{"formula": "(111) BaF2", "case": "reaction Ba* + 2 F* + 2 Hacac(g) → Ba vacancy + Ba(acac)2(g) + 2 HF(g) at a top Ba atom (originally bonded to 7 F), lateral cell area of 1.48 nm²", "xc": "RPBE//r²SCAN+rVV10", "remark": "r2SCAN+rVV10 missed its lab check on which materials etch", "overall reaction energy per atom removed [eV]": 4.09}
{"formula": "amorphous In-Ga-Zn oxide (In:Ga:Zn = 4:1:1)", "case": "O atom (bonded to 2 In and 2 Zn; 2.59 Å from the defect) at interstitial H (charge -1; as H on metal; nearest metals In at 1.8 Å, Zn at 2.1 Å, In at 2.6 Å, Zn at 2.8 Å and In at 3.0 Å)", "xc": "LAK on r²SCAN geometries", "remark": "such values missed their lab check; a learned potential made the glass; usually not the lowest form at this charge", "C_Q(¹⁷O) [MHz]": -1.57}